When Ag₅Ba₂LaSSe₅ in Cm, monoclinic (+1% biaxial strain in the (010) plane) is calculated with r²SCAN, the total energy per atom referenced to zero strain is 1.353 meV per atom and the mean in-plane normal stress in the tension-positive convention is 0.818 GPa. When Ge₄SiSn₅ in Imm2, orthorhombic is calculated with r²SCAN, the enthalpy of formation is 0.1 eV per atom. When AlCd₃O₆Sc in R3m, rhombohedral (at 12 GPa) is calculated with HSE06, the theoretical Eg (direct) is 2.184 eV. We ran GGA-PBEsol on AgS₂Sc in P-42₁m, tetragonal (remark: doubtful) and found that its εs is 28. We ran MACE-MPA-0 (machine-learned potential) on delafossite CoO₂Pd (-0.75% uniaxial strain along [1-100]) and found that its total energy per atom referenced to zero strain is 0.251 meV per atom and its stress along the uniaxial loading direction (positive for tension) is -0.999 GPa. When tantalum pentoxide (Ta₂O₅) in Cmmm, orthorhombic (at 1.5 GPa) is calculated with PET-OMAD-S (machine-learned potential) (remark: without LO-TO splitting), the highest-frequency Γ mode without LO–TO splitting is 840 cm-1. We ran Stillinger-Weber (force field) on Cd₃Hg₂S₈Zn₃ in P3m1, trigonal (-3% biaxial strain in the (0001) plane) and found that its total energy per atom referenced to zero strain is 18.77 meV per atom and its mean in-plane normal stress in the tension-positive convention is -4.316 GPa. When fluorite-type BaBr2 in Fm-3m is calculated with PET-OMAD-S (machine-learned potential), the lowest Γ-point phonon frequency excluding acoustic modes (imaginary reported as negative) is 91.79 cm-1. We ran PET-OMat-S (machine-learned potential) on Co₈Mo in I4/mmm, tetragonal and found that its bulk modulus is 177 GPa. When LaPtGe2Sn in I4mm is calculated with GGA-PBEsol, the DOS within ~0.2 eV of EF is 0.284 states/eV per atom, the shear modulus (VRH average) is 27.70 GPa, the polycrystalline Young's modulus (Hill) is 75.96 GPa, the c11 is 135.6 GPa, the c12 is 95.33 GPa and the c13 is 71.86 GPa. When Al₂Ir₆Zn₃Zr in Immm, orthorhombic (-0.75% biaxial strain in the (100) plane) is calculated with HISS, the volume is 14 Å³/atom. When AgLiSb₂Sr₂ in P-6m2, hexagonal is calculated with BEEF-vdW, the lowest Γ-point phonon frequency excluding acoustic modes (imaginary reported as negative) is 35.91 cm-1. When LaLuNb₂S₈ in I-4, tetragonal is calculated with GGA-PBEsol, the enthalpy of formation is -1.3 eV per atom. When AsNb₄O₁₆Sb₃ in P1, triclinic is calculated with N12, the volume is 14 Å³/atom. When MgCdO2 in I-42d is calculated with r²SCAN, the hole conductivity effective mass (directional harmonic mean) is 1.022 m_0. We ran SevenNet-l3i5 (machine-learned potential) on AsAuSb in P3m1, trigonal and found that its volume is 23 Å³/atom. When Au₂In in Fd-3m, cubic is calculated with N12-SX, the theoretical VBM–CBM gap is 0.0 eV. When Ag₆InSn in P-6m2, hexagonal is calculated with r²SCAN+SOC, the DOS within ~0.2 eV of EF is 0.291 states/eV per atom. We ran HSE06 on KLaRbTe₄Y in P2/m, monoclinic (+0.8% biaxial strain in the (001) plane) and found that its theoretical VBM–CBM gap is 2.2 eV. We ran r²SCAN on AuIn₃Sb₄ in I-42m, tetragonal and found that its calculated density is 6.342 g cm⁻³, its avg. NN distance rNN is 2.738 angstrom, its a is 6.366 angstrom, its unit-cell parameter c is 13.29 angstrom and its average Au-site bond length (4 nearest neighbors) is 2.677 angstrom. When wurtzite aluminum nitride in P6₃mc, hexagonal (+1.5% shear strain between [0001] and [1-100]) is calculated with GGA-PBEsol, the total energy per atom referenced to zero strain is 0.817 meV per atom and the tangential stress is 1.662 GPa. When ClN₃Si in P2₁/m, monoclinic is calculated with r²SCAN, the transverse sound velocity vt of the polycrystalline aggregate is 1.636 km/s and the Debye temperature from elastic wave velocities is 201.4 K. We ran r²SCAN on F₆PbZn in R-3, rhombohedral and found that its lowest Γ-point phonon frequency excluding acoustic modes (imaginary reported as negative) is 118.6 cm-1, its relative permittivity εr (electronic contribution, averaged over directions) is 2.689 and its directionally averaged long-wavelength refractive index is 1.640. We ran GGA-PBEsol on InN₂Sc in I4₁/amd, tetragonal and found that its Debye temperature from elastic wave velocities is 605.1 K. We ran r²SCAN on GaO₆SSb in P312, trigonal (remark: doubtful: two programs disagree under PBEsol) and found that its lowest Γ-point phonon frequency excluding acoustic modes (imaginary reported as negative) is -126.1 cm-1. We ran HISS on AlCuHg₂S₄ in I-42m, tetragonal and found that its theoretical VBM–CBM gap is 2.1 eV. We ran r²SCAN on TiPS in P4/nmm (on the lattice of ZrPS) and found that its (ρλ)_c is 278.6 10⁻¹⁶ Ω m². We ran r²SCAN+D3(BJ) on La₅Nb₂O₁₂ in C2/m, monoclinic (remark: doubtful: a missing or small moment may come from starting with too little spin, or none) and found that its DOS within ~0.4 eV of EF is 0.107 states/eV per atom. We ran HSE06 on AlGa₃P₂Sb₂ in P3m1, trigonal (on the lattice of Ga3AlP2As2) and found that its theoretical VBM–CBM gap is 0.5 eV. When AsF₂O₂Y in P-4m2, tetragonal is calculated with SevenNet-0 (machine-learned potential), the volume is 13 Å³/atom. We ran HSE06 on Ga5AlN4Sb2 in P3m1 (remark: doubtful) and found that its DOS within ~0.4 eV of EF is 0.166 states/eV per atom. When B₂Co₄GeLa₂Si in Amm2, orthorhombic is calculated with SOGGA, the enthalpy of formation is -0.6 eV per atom.